Computed values

LaSi2 (P6/mmm) | DFT (PBE) | formation energy per atom: -0.64 eV/atom; vs measured: LaSi2 (I41/amd): formation enthalpy = -44.4 kcal/mol (298 K)
Ti on 2-plane Si on GaP(110) | Our DFT code (r2SCAN) | electron barrier height: 1.36 eV
ThIF3 (Pnma) | hybrid DFT (HSE06) | theoretical smallest direct band-gap energy E_g,dir: 3.72 eV
Rb2BiF5 (Cmcm) | hybrid DFT (HSE06) | theoretical energy band gap: 6.57 eV
BaPtSbH (#156) | r2SCAN+rVV10 | cell volume per atom: 22.7 Å³ per atom
NbSBr(001) surface (#119) | the study of adsorption in HSE06+D4 (starting from r2SCAN's structures) | ΔE_ads(CO) at the HSE06-D4 level: -1.02 eV
lutetium platinum silicide LuPt2Si2 (#129), interstitial hydrogen | DFT (r2SCAN) | H binding energy (one added atom): -0.61 eV | lattice volume expansion due to a single hydrogen interstitial: 1.9 Å^3 | net cell magnetic moment change ΔM for one added H atom: 0.00 Bohr magnetons
HO–Si(O)–CH2–Si–NH2 dimers at +1% strain | VASP (PBE, half hole) | N 1s chemical shift: -0.50 eV | shift in 2p binding energy of the Si atom on the right: 0.76 eV